Calculated properties

| compound | space group | system | functional | remark | substitutional energy [eV] |
|---|---|---|---|---|---|
| Ca2PdAu3In2 | P3m1 | Ca-site Na (14-fold site), on 1 of 8 sublattice sites | r²SCAN | - | 1.5 |
| scandium(III) sulfide | Fddd | Sc-site Ga (site 2 of 2), on 1 of 16 sublattice sites | PBEsol | - | 4.2 |
| C15 NbCo2 | - | Co-site Rh, on 1 of 16 sublattice sites | HSE06 | - | -1.1 |
| Y2IrRh | P4/mmm | Rh-site Au, on 1 of 8 sublattice sites | AM05 | doubtful: it includes the strain energy of another functional's geometry | -0.1 |
| Sn7Si9 | Cm | As substituting for Si (site 3 of 9), 1 in 27 | LDA | doubtful: it includes the strain energy of another functional's geometry | 0.1 |
| Cu6Zn5Ge | P2/m | Cu-site Co (next to 4 Cu, 2 Ge and 6 Zn), on 1 of 12 sublattice sites | r²SCAN | doubtful: the cells may differ in a second way, such as a distortion that only some of them made, so their differences needn't come from the stated change | 0.2 |
| KCuSe | P63/mmc | Br substituting for Se, 1 in 8 | PET-OMat-S (machine-learned potential) | - | 0.7 |
| CaSO4 | I41/a | Ag substituting for Ca, 1 in 8 | HSE06 | doubtful: it includes the strain energy of another functional's geometry | 8.9 |
| Au6Cu5 | Immm | Cd substituting for Au (next to 5 Au and 6 Cu), 1 in 18 | r2SCAN+SOC | doubtful: it includes the strain energy of another functional's geometry | -0.1 |
| ordered AlAs0.625Sb0.375 | P1 | Sb-site Te (site 3 of 3), on 1 of 6 sublattice sites | HSE06 | doubtful: it includes the strain energy of another functional's geometry | 0.6 |
| CdGaSbSe | R3m | S substituting for Sb, 1 in 13 | r²SCAN | doubtful | 0.0 |
| sodalite-type tetracalcium trialuminate | - | Al-site Hg, on 1 of 12 sublattice sites | PBEsol+D3(BJ) | doubtful: it includes the strain energy of another functional's geometry | 9.0 |
| Pt2CuAl2 | P4/mbm | Pt-site Au, on 1 of 12 sublattice sites | SOGGA | doubtful: it includes the strain energy of another functional's geometry | 1.3 |
| IrSn | P-3m1 | Ir-site Cd, on 1 of 18 sublattice sites | MS-PBEl | doubtful: it includes the strain energy of another functional's geometry | 0.4 |
| PtZn7 | Fm-3m | Au substituting for Pt, 1 in 4 | PET-OMat-S (machine-learned potential) | - | 1.0 |
| kyanite (Al2SiO5) | P-1 | Si-site Li (site 2 of 2), on 1 of 8 sublattice sites | r2SCAN+D4 | doubtful: the cell isn't fully relaxed | 10.2 |
| TlCr5Se8 | P-1 | Cr-site Ti (site 1 of 3), on 1 of 10 sublattice sites | PBEsol | - | -1.7 |
| LaYRuPd | F-43m | Ru-site Ag, on 1 of 8 sublattice sites | SevenNet-l3i5 (machine-learned potential) | - | -0.3 |
| Ni2AuZn | P4/mmm | Zn-site Cu, on 1 of 8 sublattice sites | PET-OMat-S (machine-learned potential) | - | 0.8 |
| MnRhP | P31m | Rh-site Ru, on 1 of 9 sublattice sites | AM05 | doubtful: it includes the strain energy of another functional's geometry | 0.4 |
| Au2PdSn | I-4m2 | Pd-site Ag, on 1 of 8 sublattice sites | HSE06 | - | 0.8 |
| V2CrGaO6 | R3 | vanadium-site Ni (site 1 of 2), on 1 of 8 sublattice sites | r²SCAN | - | 3.0 |
| Ca2Rh4NiB4 | Fmmm | Cu substituting for Rh (site 1 of 2), 1 in 12 | SOGGA | doubtful: it includes the strain energy of another functional's geometry | 1.6 |
| NiAs-type titanium monosulfide | - | Ti-site Sb, on 1 of 18 sublattice sites | rMS-RPBEl | doubtful: it includes the strain energy of another functional's geometry | 5.0 |
| ordered Hf0.6Zr0.4S1.2Se0.8 | P3m1 | Zr-site La (next to 6 S), on 1 of 6 sublattice sites | HSE06+D3(BJ) | doubtful: it includes the strain energy of another functional's geometry | 1.1 |
| SiN2 | Pa-3 | Co substituting for Si, 1 in 16 | r2SCAN+rVV10 | - | 3.2 |
| chalcopyrite cadmium germanium arsenide | I-42d | Cd-site Be, on 1 of 8 sublattice sites | MS0 | doubtful: it includes the strain energy of another functional's geometry | 0.0 |
| InSb2S4F | - | Mg substituting for Sb (5-fold site) in a sheet, 1 in 8 | HSE06 | - | -1.4 |
| ordered Hf0.5Zr0.5STe | - | Hf-site Sc in a sheet, on 1 of 6 sublattice sites | HSE06 | doubtful: it includes the strain energy of another functional's geometry | -0.3 |
| Zn2SeMoO7 | P2_1 | O-site N (site 6 of 7), on 1 of 28 sublattice sites | r²SCAN | - | 4.9 |
| orthorhombic MnAl6 | - | Mn-site As, on 1 of 4 sublattice sites | r2SCAN+rVV10 | - | 2.4 |
| SrMg2Rh | Cmcm | Mg-site Li, on 1 of 16 sublattice sites | r2SCAN+SOC | doubtful: it includes the strain energy of another functional's geometry | 0.4 |